We ran r2SCAN ΔSCF on r2SCAN+rVV10 geometries on a C atom (bonded to 3 H and Si; one of 3 alike) of intact adsorbed trimethyl(pyrrolidino)silane on bare Ru(0001) surface (adsorbed at a surface density of 0.99 × 10¹⁴ per cm²) (remark: not checked against measurements; the hole is probably overscreened in this small cell; a charge-transfer final state, so the main line may lie higher) and found that its core-level C 1s binding-energy shift (relative to C bonded to 3 H and Si in gaseous SiMe3(NC4H8), after adding the adsorbate-free surface's work function) is 0.60 eV and its final-state (screening) part of the C 1s shift (relative to C bonded to 3 H and Si in gaseous SiMe3(NC4H8), after adding the adsorbate-free surface's work function) is -1.33 eV.